Computed values

SnBiSbTe4, two-dimensional (2D) nanosheet, uniaxially strained in-plane by +2%, normal to a shortest lattice vector | PBE | electron effective mass 0.11 electron masses
tin cadmium oxide (SnCdO2) (space group P4mm), P = 4.5 GPa | PBE+D3(BJ) (remark: doubtful: the gap is so narrow that the bands may be inverted) | electron effective mass 0.35 electron masses
SnSi4C5 (space group I-4m2) | PBEsol+D3 | electron effective mass 0.29 electron masses
MgCdSSe (space group P3m1) | PBEsol+D3(BJ) | electron effective mass 0.16 electron masses
scandium indium nitride (Sc5InN6) (space group Cmmm), -1% equibiaxial strain in (100) | PBE | electron effective mass 0.27 electron masses
scandium indium nitride (ScInN2) (space group P4/mmm), uniaxial [001] strain of -1.5% | PBEsol | electron effective mass 0.12 electron masses
Cd3Zn2S3Se2 (space group Cm), uniaxial [001] strain of +0.75% | optB88-vdW | electron effective mass 0.10 electron masses
Sn3Ge5S3Se5, two-dimensional (2D) nanosheet | PBE | electron effective mass 0.33 electron masses
AlNO4 (space group P21) | PBE | electron effective mass 0.57 electron masses
hafnium zirconium oxide (Hf2ZrO6) (space group Immm) | r2SCAN | electron effective mass 1.27 electron masses
GeSi5N8 (space group I-4), +2% (110) biaxial strain, out-of-plane dimension fixed | GLLB-SC | electron effective mass 0.48 electron masses
defect chalcopyrite HgGa2S4, uniaxial [001] strain of +2% | PBE+D3(BJ) | electron effective mass 0.20 electron masses